Simulation summary

GGA-PBE predicts that a free-standing 2D crystal of Hf4S4TeSe3 has an energy of mixing from HfSSe and HfSTe as such sheets of 0.394 meV/atom.